Crystal, System, Method, Remark, Electronic energy of INT3 (adduct) relative to the separated reactants [kJ/mol], "E(TS4) − E(separated reactants), 2 H transfers [kJ/mol]", E(adduct INT4) − E(separated reactants) [kJ/mol], Electronic energy ΔE of transition state 5 (Si–N scission) with respect to the free reactants [kJ/mol], Electronic energy change from the isolated reactants to the product complex [kJ/mol]
aqueous Si-N acid hydrolysis of Si(NH2)2(OH)-NHSiH3 (SiN cluster model) with H3O⁺, "plus 2 explicit H2O, etchant conc. 1 M, proceeding associatively", ωB97M-V/SMD//B3LYP-D4, this method missed its lab check, -123.2, -91.1, -172.6, -149.2, -195.2